Relaxed structures from a DFT study of Ti substituting for Hf at the (011) twin boundary in monoclinic HfO2

They can include metastable forms and reference structures, such as a clean host or a free molecule. Learned potentials proposed many of the starting structures, and made any amorphous part.

A periodic cell (Hf107O216Ti), relaxed in r2SCAN:
324
Lattice="9.3556 -7.3571 0 5.9847 7.3571 0 -0.0218 0.1695 32.8333" pbc="T T T"
O 9.648 -6.738 0.236
O 5.406 0.619 0.236
O 10.519 0.619 0.236
O 5.956 -1.958 1.122
O 11.069 -1.958 1.122
O 6.827 5.399 1.122
O 3.037 0.948 1.437
O 8.15 0.948 1.437
O 13.264 0.947 1.437
Hf 9.025 -5.003 1.477
O 8.334 -2.895 1.459
Hf 4.783 2.355 1.477
Hf 9.896 2.354 1.477
O 4.092 4.462 1.459
O 9.205 4.462 1.459
Hf 4.333 -0.867 1.664
Hf 9.446 -0.867 1.664
Hf 14.56 -0.868 1.664
O 5.642 -4.424 2.324
O 10.756 -4.424 2.324
O 6.513 2.933 2.324
O 9.56 -6.73 2.701
O 5.318 0.627 2.701
O 10.432 0.627 2.701
Hf 6.791 -2.786 2.973
Hf 11.904 -2.786 2.973
Hf 7.662 4.571 2.973
O 2.716 -0.86 3.211
O 7.829 -0.86 3.211
O 12.942 -0.86 3.211
O 7.926 -4.643 3.376
Hf 2.072 1.173 3.361
Hf 7.185 1.173 3.362
Hf 12.299 1.173 3.361
O 3.683 2.714 3.376
O 8.797 2.713 3.376
O 5.015 -1.901 3.482
O 10.128 -1.901 3.483
O 5.886 5.456 3.481
O 10.358 -5.42 4.927
O 6.114 1.935 4.927
O 11.228 1.936 4.927
O 7.426 -2.726 5.005
O 12.539 -2.726 5.006
O 8.298 4.63 5.005
Hf 3.915 -1.233 5.069
Hf 9.027 -1.233 5.07
Hf 14.141 -1.233 5.069
O 3.248 0.803 5.162
O 8.361 0.803 5.163
O 13.475 0.804 5.162
Hf 8.567 -4.595 5.43
Hf 4.325 2.763 5.43
Hf 9.438 2.762 5.431
O 4.598 -2.999 6.047
O 9.711 -3 6.05
O 5.656 -0.644 5.981
O 10.768 -0.644 5.982
O 5.471 4.358 6.045
O 6.53 6.713 5.977
Hf 1.68 0.929 6.675
Hf 6.793 0.929 6.677
Hf 11.907 0.929 6.675
O 7.004 -4.488 6.925
Hf 6.367 -2.444 6.936
Hf 11.478 -2.442 6.939
O 2.76 2.87 6.926
O 7.874 2.868 6.926
Hf 7.238 4.913 6.935
O 13.046 -0.957 7.049
O 2.821 -0.957 7.051
O 7.933 -0.958 7.052
O 9.272 -5.548 7.233
O 5.03 1.815 7.236
O 10.146 1.815 7.237
O 5.237 -1.803 8.52
O 10.341 -1.799 8.522
O 6.101 5.557 8.513
O 2.329 0.974 8.703
O 7.442 0.969 8.703
O 12.557 0.972 8.701
Hf 8.14 -4.902 8.809
O 7.503 -2.857 8.823
O 12.613 -2.853 8.822
Hf 3.894 2.459 8.81
Hf 9.009 2.454 8.812
O 8.374 4.498 8.822
Hf 3.472 -0.918 9.072
Hf 8.578 -0.916 9.077
Hf 13.695 -0.916 9.072
O 9.91 -4.346 9.692
O 5.663 3.009 9.702
O 10.778 3.014 9.707
O 8.846 -6.7 9.778
O 4.602 0.657 9.773
O 9.719 0.654 9.776
Hf 5.948 -2.748 10.318
Hf 11.044 -2.747 10.317
Hf 6.804 4.606 10.309
O 1.905 -0.792 10.579
O 7.017 -0.791 10.598
O 12.129 -0.785 10.588
O 7.08 -4.612 10.746
Hf 1.237 1.248 10.674
Hf 6.34 1.245 10.686
Hf 11.463 1.251 10.676
O 7.946 2.737 10.746
O 2.833 2.756 10.749
O 4.155 -1.928 10.824
O 9.248 -1.943 10.832
O 5.015 5.428 10.82
O 9.499 -5.407 12.264
O 5.245 1.916 12.273
O 10.359 1.905 12.273
O 6.65 -2.706 12.389
O 11.671 -2.681 12.384
Hf 3.073 -1.152 12.377
Hf 8.21 -1.139 12.402
Hf 13.305 -1.141 12.381
O 7.448 4.663 12.36
O 2.43 0.874 12.525
O 7.555 0.868 12.539
O 12.68 0.901 12.531
Hf 7.728 -4.57 12.782
Hf 3.459 2.813 12.782
Hf 8.583 2.791 12.773
O 4.945 -0.613 13.023
O 10.11 -0.626 13
O 5.817 6.774 13.024
O 9.724 4.434 13.417
O 4.612 4.455 13.423
O 8.988 -2.873 13.516
Ti 10.612 -2.274 14.132
Hf 0.821 0.906 14.088
Hf 5.907 0.883 14.092
Hf 11.043 0.881 14.087
O 11.275 -4.45 14.246
Hf 5.477 -2.338 14.234
Hf 6.361 5.028 14.218
O 6.169 -4.453 14.276
O 2.096 -0.932 14.3
O 7.205 -0.946 14.297
O 12.309 -0.927 14.268
O 7.036 2.903 14.265
O 8.537 -5.383 14.635
O 9.406 1.947 14.638
O 4.29 1.981 14.634
O 9.92 -0.739 15.414
O 4.809 -0.623 15.487
O 5.655 6.68 15.5
O 6.518 -2.687 16.045
O 11.565 -2.676 15.957
Hf 3.122 2.786 16.044
Hf 7.399 -4.591 16.081
Hf 2.948 -1.059 16.136
Hf 8.065 -1.102 16.127
Hf 13.124 -1.085 16.097
O 7.043 0.945 16.147
O 12.126 0.938 16.145
O 1.903 0.954 16.142
Hf 8.258 2.748 16.066
O 7.397 4.657 16.051
O 3.903 -2.922 16.336
O 4.704 4.411 16.388
O 8.917 -2.969 16.484
O 4.269 1.918 17.528
O 9.406 1.929 17.537
O 8.512 -5.459 17.55
Hf 5.347 -2.553 17.824
Hf 10.447 -2.56 17.809
Hf 6.203 4.806 17.817
O 6.143 -4.513 17.947
O 11.256 -4.499 17.93
O 12.006 -1.061 17.881
O 1.778 -1.048 17.888
O 6.884 -1.047 17.893
O 7.006 2.843 17.944
Hf 5.907 0.861 18.037
Hf 0.797 0.849 18.055
Hf 11.036 0.859 18.059
O 9.504 -0.718 18.23
O 4.388 -0.726 18.251
O 14.645 -0.726 18.303
O 8.935 -3.111 19.132
O 4.677 4.241 19.097
O 9.78 4.247 19.076
Hf 7.693 -4.671 19.411
Hf 3.443 2.681 19.393
Hf 8.551 2.681 19.402
O 2.323 0.791 19.604
O 7.44 0.794 19.604
O 12.551 0.787 19.61
Hf 2.951 -1.262 19.715
Hf 8.068 -1.259 19.714
Hf 13.183 -1.266 19.721
O 6.514 -2.7 19.819
O 11.628 -2.702 19.821
O 7.382 4.655 19.818
O 9.314 -5.843 19.921
O 5.065 1.504 19.91
O 10.178 1.506 19.919
O 4.259 -1.59 21.241
O 9.38 -1.567 21.244
O 5.13 5.768 21.25
O 7.008 -4.672 21.417
O 2.767 2.683 21.413
O 7.879 2.686 21.415
Hf 1.197 1.234 21.504
Hf 6.306 1.232 21.496
Hf 11.42 1.232 21.505
O 1.872 -0.781 21.608
O 6.986 -0.781 21.606
O 12.101 -0.78 21.613
Hf 5.867 -2.738 21.825
Hf 10.978 -2.737 21.82
Hf 6.738 4.618 21.824
O 9.74 -4.286 22.224
O 5.498 3.068 22.22
O 10.611 3.071 22.222
O 8.916 -6.659 22.638
O 4.672 0.696 22.632
O 9.789 0.701 22.643
Hf 3.44 -0.849 23.065
Hf 8.554 -0.846 23.066
Hf 13.668 -0.849 23.069
O 7.443 -2.809 23.283
O 12.553 -2.811 23.282
O 8.314 4.548 23.283
Hf 8.112 -4.835 23.373
Hf 3.868 2.522 23.368
Hf 8.982 2.522 23.372
O 2.309 1.063 23.482
O 7.421 1.063 23.481
O 12.536 1.064 23.484
O 5.076 -1.957 23.649
O 10.187 -1.957 23.651
O 5.946 5.397 23.652
O 9.362 -5.225 24.927
O 5.118 2.132 24.924
O 10.233 2.135 24.927
O 2.775 -0.89 25.095
O 7.887 -0.889 25.096
O 13.001 -0.891 25.096
Hf 6.326 -2.345 25.2
Hf 11.438 -2.347 25.199
Hf 7.197 5.011 25.201
O 6.995 -4.371 25.29
O 2.751 2.985 25.289
O 7.865 2.985 25.289
Hf 1.643 1.026 25.508
Hf 6.755 1.026 25.506
Hf 11.869 1.026 25.508
O 5.524 -0.521 25.944
O 10.638 -0.521 25.944
O 6.396 6.836 25.944
O 4.697 -2.894 26.35
O 9.81 -2.894 26.351
O 5.568 4.462 26.351
Hf 8.569 -4.443 26.748
Hf 4.326 2.914 26.746
Hf 9.44 2.914 26.747
O 3.211 0.955 26.966
O 8.324 0.956 26.966
O 13.437 0.955 26.966
Hf 3.888 -1.06 27.07
Hf 9.001 -1.06 27.07
Hf 14.114 -1.061 27.07
O 7.428 -2.515 27.159
O 12.542 -2.516 27.159
O 8.3 4.842 27.159
O 10.182 -5.584 27.335
O 5.94 1.774 27.334
O 11.053 1.774 27.335
O 5.128 -1.348 28.66
O 10.241 -1.348 28.66
O 5.999 6.009 28.66
O 7.927 -4.482 28.755
O 3.685 2.875 28.755
O 8.798 2.875 28.756
Hf 2.128 1.431 28.858
Hf 7.241 1.432 28.857
Hf 12.355 1.431 28.858
O 2.756 -0.62 28.965
O 7.869 -0.62 28.965
O 12.983 -0.62 28.965
Hf 6.759 -2.514 29.171
Hf 11.872 -2.515 29.171
Hf 7.63 4.843 29.171
O 5.542 -4.082 29.532
O 10.655 -4.082 29.532
O 6.413 3.275 29.531
O 0.68 0.893 30.307
O 5.793 0.893 30.306
O 10.906 0.893 30.307
Hf 4.284 -0.69 30.521
Hf 9.398 -0.69 30.52
Hf 14.511 -0.69 30.52
O 8.308 -2.669 30.626
O 4.065 4.688 30.626
O 9.179 4.689 30.626
O 3.303 1.212 30.682
O 8.416 1.212 30.682
O 13.53 1.212 30.682
Hf 9.084 -4.635 30.761
Hf 4.842 2.722 30.761
Hf 9.955 2.722 30.761
O 5.913 -1.759 31.041
O 11.026 -1.759 31.041
O 6.784 5.598 31.041
O 10.474 -4.268 32.29
O 6.232 3.089 32.289
O 11.345 3.09 32.29
O 3.153 -0.773 32.419
O 8.267 -0.772 32.419
O 13.38 -0.773 32.419
Hf 2.145 1.227 32.447
Hf 7.259 1.227 32.447
Hf 12.372 1.227 32.447
O 7.858 -4.489 32.509
Hf 7.058 -2.567 32.514
Hf 12.171 -2.567 32.515
O 3.616 2.868 32.509
O 8.73 2.868 32.509
Hf 7.929 4.79 32.514

A periodic cell (Hf107O216Ti), relaxed in r2SCAN:
324
Lattice="9.3556 -7.3571 0 5.9847 7.3571 0 -0.0218 0.1695 32.8333" pbc="T T T"
O 9.645 -6.734 0.234
O 5.403 0.624 0.234
O 10.517 0.624 0.235
O 5.949 -1.959 1.121
O 11.062 -1.959 1.121
O 6.82 5.398 1.121
O 3.032 0.946 1.44
O 8.145 0.946 1.44
O 13.259 0.946 1.44
Hf 9.017 -5.003 1.484
O 8.326 -2.895 1.462
Hf 4.774 2.354 1.484
Hf 9.888 2.353 1.484
O 4.084 4.462 1.462
O 9.197 4.462 1.462
Hf 4.327 -0.869 1.666
Hf 9.44 -0.869 1.667
Hf 14.554 -0.869 1.667
O 10.75 -4.425 2.325
O 6.507 2.932 2.327
O 11.621 2.932 2.325
O 9.555 -6.731 2.701
O 5.312 0.625 2.701
O 10.426 0.626 2.701
Hf 6.784 -2.786 2.976
Hf 11.897 -2.786 2.977
Hf 7.654 4.571 2.976
O 2.709 -0.861 3.213
O 7.822 -0.861 3.213
O 12.935 -0.861 3.213
O 7.919 -4.645 3.378
Hf 2.065 1.172 3.366
Hf 7.177 1.171 3.367
Hf 12.292 1.172 3.366
O 3.676 2.712 3.379
O 8.789 2.711 3.379
O 5.008 -1.901 3.483
O 10.121 -1.9 3.483
O 5.879 5.458 3.482
O 10.349 -5.424 4.93
O 6.101 1.93 4.932
O 11.219 1.933 4.929
O 7.417 -2.727 5.008
O 12.531 -2.727 5.008
O 8.29 4.629 5.007
Hf 3.906 -1.235 5.074
Hf 9.02 -1.234 5.075
Hf 14.133 -1.234 5.074
O 3.24 0.802 5.167
O 8.35 0.802 5.167
O 13.466 0.802 5.167
Hf 8.56 -4.594 5.436
Hf 4.313 2.764 5.438
Hf 9.43 2.76 5.436
O 4.59 -3.001 6.048
O 9.704 -2.999 6.047
O 5.645 -0.645 5.987
O 10.76 -0.644 5.987
O 5.463 4.356 6.044
O 6.518 6.715 5.984
Hf 1.673 0.93 6.682
Hf 6.779 0.927 6.682
Hf 11.899 0.929 6.681
O 6.997 -4.49 6.929
Hf 6.358 -2.447 6.943
Hf 11.468 -2.444 6.95
O 2.751 2.87 6.931
O 7.863 2.865 6.929
Hf 7.227 4.913 6.94
O 2.808 -0.957 7.055
O 7.922 -0.958 7.056
O 13.036 -0.962 7.056
O 9.271 -5.538 7.239
O 5.02 1.821 7.246
O 10.136 1.813 7.239
O 5.218 -1.806 8.518
O 10.33 -1.81 8.522
O 6.09 5.55 8.513
O 2.324 0.978 8.714
O 7.417 0.97 8.715
O 12.552 0.974 8.705
Hf 8.142 -4.907 8.822
O 7.491 -2.862 8.83
O 12.602 -2.866 8.841
Hf 3.884 2.457 8.825
Hf 8.993 2.451 8.814
O 8.36 4.497 8.827
Hf 3.455 -0.922 9.078
Hf 8.571 -0.924 9.081
Hf 13.695 -0.906 9.079
O 9.917 -4.35 9.721
O 5.65 3.011 9.712
O 10.76 3.008 9.707
O 8.854 -6.698 9.768
O 4.592 0.65 9.774
O 9.704 0.652 9.769
Hf 5.919 -2.755 10.318
Hf 11.046 -2.758 10.336
Hf 6.796 4.607 10.32
O 1.887 -0.793 10.591
O 6.998 -0.793 10.589
O 12.113 -0.793 10.582
O 7.064 -4.623 10.749
Hf 6.319 1.246 10.677
Hf 11.444 1.244 10.681
Hf 1.254 1.255 10.708
O 7.931 2.734 10.748
O 4.128 -1.931 10.824
O 9.245 -1.931 10.828
O 2.854 2.744 10.828
O 5.016 5.451 10.82
O 9.452 -5.482 12.269
O 5.122 1.937 12.258
O 10.332 1.909 12.267
O 6.558 -2.707 12.373
O 11.683 -2.703 12.373
Hf 3.051 -1.156 12.387
Hf 8.163 -1.162 12.386
Hf 13.267 -1.183 12.373
O 7.42 4.649 12.375
O 2.419 0.869 12.547
O 7.472 0.884 12.532
O 12.631 0.86 12.538
Hf 7.694 -4.572 12.777
Ti 3.518 2.806 12.781
Hf 8.558 2.802 12.774
O 4.928 -0.617 13.027
O 10.036 -0.617 13.032
O 5.762 6.705 13.087
O 8.842 -2.927 13.418
O 4.572 4.346 13.366
O 9.709 4.433 13.424
Hf 0.813 0.875 14.067
Hf 5.878 0.877 14.081
Hf 11.012 0.869 14.08
O 11.307 -4.449 14.216
Hf 10.6 -2.37 14.222
O 6.149 -4.459 14.283
Hf 5.459 -2.347 14.255
O 2.068 -0.957 14.304
O 12.327 -0.955 14.303
O 7.201 -0.938 14.304
O 6.997 2.895 14.279
Hf 6.294 4.996 14.278
O 8.544 -5.384 14.632
O 4.252 1.973 14.567
O 9.386 1.959 14.621
O 4.816 -0.597 15.491
O 9.944 -0.631 15.5
O 5.701 6.736 15.547
Hf 3.149 2.747 16.022
Hf 7.403 -4.604 16.058
O 6.58 -2.688 16.059
O 11.689 -2.702 16.058
Hf 2.949 -1.058 16.12
Hf 8.073 -1.06 16.124
Hf 13.171 -1.041 16.13
O 1.937 0.959 16.13
Hf 8.251 2.732 16.057
O 7.46 4.654 16.059
O 7.044 0.947 16.152
O 12.168 0.945 16.151
O 4.845 4.434 16.237
O 3.972 -2.906 16.288
O 9.059 -2.931 16.317
O 8.525 -5.433 17.538
O 4.289 1.932 17.508
O 9.401 1.931 17.529
Hf 10.471 -2.555 17.811
Hf 5.363 -2.55 17.812
Hf 6.229 4.814 17.795
O 6.138 -4.514 17.944
O 11.246 -4.521 17.938
O 1.786 -1.036 17.879
O 6.9 -1.039 17.889
O 12.01 -1.041 17.89
O 7.005 2.846 17.943
Hf 0.805 0.865 18.039
Hf 5.913 0.862 18.044
Hf 11.032 0.863 18.049
O 4.409 -0.719 18.263
O 9.521 -0.72 18.263
O 14.636 -0.723 18.276
O 4.649 4.256 19.012
O 9.771 4.255 19.041
O 8.905 -3.105 19.055
Hf 7.686 -4.672 19.401
Hf 3.438 2.686 19.386
Hf 8.553 2.689 19.396
O 2.332 0.792 19.6
O 7.443 0.796 19.605
O 12.556 0.792 19.607
Hf 2.957 -1.259 19.709
Hf 8.071 -1.258 19.712
Hf 13.185 -1.26 19.711
O 6.514 -2.701 19.817
O 11.628 -2.705 19.814
O 7.381 4.659 19.809
O 9.317 -5.839 19.908
O 5.071 1.527 19.904
O 10.185 1.523 19.91
O 4.255 -1.602 21.236
O 9.372 -1.597 21.238
O 5.124 5.746 21.236
O 7.011 -4.67 21.413
O 2.771 2.688 21.406
O 7.883 2.692 21.409
Hf 1.198 1.234 21.496
Hf 6.309 1.235 21.495
Hf 11.423 1.233 21.499
O 1.872 -0.782 21.602
O 6.986 -0.781 21.604
O 12.1 -0.782 21.605
Hf 5.871 -2.739 21.822
Hf 10.985 -2.741 21.821
Hf 6.745 4.617 21.82
O 9.745 -4.29 22.222
O 5.504 3.067 22.222
O 10.616 3.068 22.223
O 8.912 -6.664 22.62
O 4.67 0.695 22.619
O 9.784 0.696 22.625
Hf 3.44 -0.852 23.061
Hf 8.554 -0.851 23.062
Hf 13.667 -0.854 23.062
O 7.446 -2.812 23.281
O 12.558 -2.813 23.281
O 8.318 4.546 23.281
Hf 8.113 -4.839 23.367
Hf 3.87 2.519 23.366
Hf 8.984 2.519 23.369
O 2.309 1.061 23.475
O 7.421 1.063 23.475
O 12.536 1.061 23.477
O 5.08 -1.953 23.645
O 10.193 -1.956 23.645
O 5.952 5.402 23.644
O 9.359 -5.233 24.921
O 5.116 2.124 24.92
O 10.231 2.126 24.921
O 2.775 -0.89 25.09
O 7.888 -0.89 25.09
O 13.002 -0.892 25.089
Hf 6.327 -2.348 25.199
Hf 11.439 -2.349 25.198
Hf 7.198 5.01 25.198
O 6.994 -4.375 25.285
O 2.751 2.982 25.285
O 7.865 2.983 25.285
Hf 1.643 1.023 25.504
Hf 6.756 1.023 25.504
Hf 11.87 1.023 25.504
O 5.526 -0.524 25.944
O 10.64 -0.524 25.943
O 6.397 6.833 25.943
O 4.694 -2.897 26.343
O 9.807 -2.897 26.343
O 5.565 4.46 26.342
Hf 8.567 -4.447 26.745
Hf 4.325 2.91 26.745
Hf 9.438 2.911 26.745
O 3.211 0.953 26.963
O 8.324 0.953 26.962
O 13.437 0.952 26.962
Hf 3.887 -1.063 27.069
Hf 9 -1.062 27.069
Hf 14.114 -1.063 27.068
O 7.427 -2.517 27.155
O 12.541 -2.517 27.155
O 8.299 4.84 27.155
O 10.183 -5.585 27.329
O 5.941 1.773 27.328
O 11.054 1.773 27.329
O 5.124 -1.352 28.657
O 10.238 -1.352 28.657
O 5.996 6.005 28.657
O 7.925 -4.484 28.751
O 3.683 2.873 28.751
O 8.796 2.873 28.751
Hf 2.126 1.43 28.857
Hf 7.239 1.43 28.856
Hf 12.352 1.43 28.857
O 2.754 -0.622 28.963
O 7.867 -0.622 28.962
O 12.981 -0.622 28.962
Hf 6.756 -2.516 29.17
Hf 11.87 -2.516 29.17
Hf 7.628 4.841 29.17
O 5.538 -4.083 29.526
O 10.652 -4.083 29.526
O 6.41 3.274 29.526
O 0.673 0.891 30.299
O 5.786 0.891 30.298
O 10.9 0.891 30.299
Hf 4.28 -0.691 30.52
Hf 9.393 -0.691 30.52
Hf 14.507 -0.691 30.52
O 8.304 -2.672 30.624
O 4.061 4.685 30.624
O 9.175 4.685 30.625
O 3.298 1.213 30.681
O 8.411 1.212 30.681
O 13.524 1.213 30.681
Hf 9.083 -4.637 30.762
Hf 4.841 2.721 30.762
Hf 9.954 2.721 30.762
O 5.911 -1.758 31.038
O 11.024 -1.759 31.038
O 6.782 5.599 31.038
O 10.479 -4.266 32.281
O 6.238 3.092 32.281
O 11.351 3.092 32.28
O 3.15 -0.774 32.418
O 8.263 -0.774 32.418
O 13.377 -0.774 32.418
O 7.86 -4.49 32.512
Hf 7.052 -2.57 32.515
Hf 12.165 -2.57 32.515
Hf 2.144 1.227 32.45
Hf 7.257 1.227 32.45
Hf 12.37 1.227 32.45
O 3.618 2.868 32.512
O 8.732 2.867 32.512
Hf 7.923 4.787 32.515
